Compound & Space group & System & Theory & Remark & Result \\
\hline
amorphous Al2O3 with 7.2 OH per nm² & - & surface Al atom (bonded to 4 O, and to N of the adsorbate; 1.8 Å below the adsorbate-free surface's top heavy atom) beside intact adsorbed Hf(NEtMe)4, coverage 0.45 per nm² & r²SCAN on r²SCAN+rVV10 geometries & one small patch, and a learned potential made the glass; the surface is metastable, as it has a lower form; at best metastable, as a reacted form is lower & net Bader charge of the aluminum atom in the ground state 2.50 e; q$_{Bader}$(Al) with the core hole (hole charge included) 2.90 e \\
zinc-blende AlAs & - & complex formed by a carbon substitutional on arsenic and an oxygen substitutional on arsenic, charge 0 & r²SCAN & - & net atomic charge from Bader analysis for one Al atom 4.0 Å from the center of the defect 1.98 e; net atomic charge from Bader analysis for one Al atom 4.2 Å from the center of the defect 2.06 e; q$_{Bader}$(As) averaged over 2 atoms 5.1 Å from the defect center -1.99 e; q$_{Bader}$(As) averaged over 2 atoms 5.5 Å from the defect center -1.99 e; net atomic charge from Bader analysis for one As atom 5.8 Å from the center of the defect -1.99 e; net atomic charge from Bader analysis for one Al atom 5.9 Å from the center of the defect 1.99 e \\
rhombohedral perovskite LaAlO$_3$ & - & complex formed by a nitrogen substitutional on oxygen and an aluminum vacancy defect, charge +2, atom: Al with 5 O at 1.78 to 1.88 Å, 3.6 Å from the defect & r²SCAN & - & net Bader charge on Al in the ground state 2.50 e; Al Bader charge variation ΔQ with respect to the perfect lattice -0.02 e \\
Ge(100)-(2×1), with one OH and one H on each dimer, and every OH on the same side of the row & - & Al atom (in C2H6Al; bonded to 2 C, and to 2 O of the surface) of the adsorbed product of the step O-H* + AlMe3 → O-AlMe2* + CH4, coverage 0.78 per nm² & r²SCAN on r²SCAN+rVV10 geometries & the product may have lower forms & net Bader charge of the aluminum atom in the ground state 2.37 e; q$_{Bader}$(Al) with the core hole (hole charge included) 2.58 e; gain in QTAIM electron population of the adsorbate due to the core hole (exaggerates the charge transfer) 0.27 \\
monoclinic ZrO2 & P21/c & Al on Zr's site next to Al on Zr's site, charge -2, atom: Al with 6 O at 1.87 to 2.26 Å, part of the defect & r²SCAN & - & net Bader charge on Al in the ground state 2.52 e \\
monoclinic HfO2(010) between TiN(001) electrodes with 7.5 more O per nm² & - & added Al atom (bonded to 1 O at 1.83 Å and 4 N at 2.06 to 2.17 Å; in the electrode's outer plane) at Al on Ti's site (in the electrode's outer plane) in a stack & r²SCAN & one small model of the interface & ground-state net Bader charge on the aluminum atom 2.54 e \\
4H-SiC & P63mc & Al on Si's site next to O on C's site, 4H polytype, charge +1, on the Si site with 4 C at 1.88 to 1.89 Å and the C site with 4 Si at 1.88 to 1.90 Å, atom: Al with 3 C at 1.94 Å and 1 O at 2.07 Å, part of the defect & r²SCAN & - & net Bader charge on Al in the ground state 2.31 e \\
wurtzite AlN & - & complex formed by a boron substitutional on aluminum and a scandium substitutional on aluminum, charge 0 & r²SCAN & - & net atomic charge from Bader analysis for one Al atom 3.4 Å from the center of the defect 2.39 e; net atomic charge from Bader analysis for one N atom 3.5 Å from the center of the defect -2.26 e; q$_{Bader}$(Al) averaged over 3 atoms 4.0 Å from the defect center 2.40 e; net atomic charge from Bader analysis for one Al atom 5.2 Å from the center of the defect 2.40 e \\
clean Al(111) & - & surface Al atom (bonded to 9 Al, and to 2 O of the adsorbate; 0.1 Å above the adsorbate-free surface's top heavy atom) beside the adsorbed product of the step O2 → O* + O* (O2 dissociates at its O-O bond), coverage 0.91 per nm² & r²SCAN on r²SCAN+rVV10 geometries & the product may have lower forms & net Bader charge of the aluminum atom in the ground state 1.35 e; q$_{Bader}$(Al) with the core hole (hole charge included) 0.48 e \\
MgO & Fm-3m & Al on Mg's site next to B on Mg's site, charge +2, atom: Al with 6 O at 1.92 to 2.05 Å, part of the defect & r²SCAN & - & net Bader charge on Al in the ground state 2.51 e \\
Ru & P6$_3$/mmc & cleavage through a sheet of Al on Ru sites in the (0001) plane, 7.9 Al per nm² or 1 per 2 primitive cells of the plane, neutral cell, cut between atomic planes 2.13 Å apart, with Al on the relaxed surface after cleaving & r²SCAN & r2SCAN probably overstates the clean faces' magnetism & q$_{Bader}$(Al) 1.42 e; d$_{min}$(Al-Ru) 2.655 angstrom; Al height above the topmost host atom 0.02 angstrom \\
NH-terminated TiN(111) (1 ML of NH on the sites of the next N layer) & - & Al atom (in C4H10AlO; bonded to O and C, and to 2 N of the surface) of the adsorbed product of the step N-H* + AlMe2(OiPr) → N-AlMe(OiPr)* + CH4, coverage 1.08 per nm² & r²SCAN on r²SCAN+rVV10 geometries & an idealized termination; the product may have lower forms & net Bader charge of the aluminum atom in the ground state 2.39 e \\